Computed values

Task: estimate the DFT-r2SCAN result for Zn$_{7}$RhLa$_{2}$ (P-4m2).
Answer: smallest zinc–zinc separation d$_{min}$ 2.49 Å, NN Rh–Zn separation 2.52 Å and NN La–Rh separation 3.26 Å

Q: What does DFT-r2SCAN give for Ag7PS6 (P213)?
A: The NN P–S separation is 2.06 Å and the NN Ag–S separation is 2.40 Å.

Task: estimate the r2SCAN+rVV10 result for C$_{28}$H$_{40}$B$_{2}$N$_{8}$Ni (P-1).
Answer: NN H–C separation 1.08 Å, NN N–C separation 1.34 Å, NN N–B separation 1.57 Å and NN N–Ni separation 1.87 Å

Q: What does DFT-r2SCAN give for Zn$_{2}$CoTi$_{3}$ (P4/mmm)?
A: The NN Ti–Co separation is 2.59 Å and the NN Ti–Zn separation is 2.71 Å.

Q: What does DFT-r2SCAN give for Li$_{3}$Ge$_{2}$Cl$_{7}$ (Cmc2$_{1}$)?
A: The NN Li–Cl separation is 2.37 Å and the NN Ge–Cl separation is 2.38 Å.

Q: What does DFT-r2SCAN give for Ga$_{2}$Pt$_{4}$NiFe (P4/mmm)?
A: The NN Ni–Pt separation is 2.64 Å, the NN Pt–Ga separation is 2.64 Å and the NN Fe–Pt separation is 2.65 Å.

Task: estimate the r2SCAN+U result for CuAgF$_{4}$ (C2/c).
Answer: NN Cu–F separation 1.91 Å and NN Ag–F separation 2.15 Å

Task: estimate the DFT-r2SCAN result for AuCu$_{4}$ (Immm).
Answer: smallest copper–copper separation d$_{min}$ 2.50 Å and NN Cu–Au separation 2.68 Å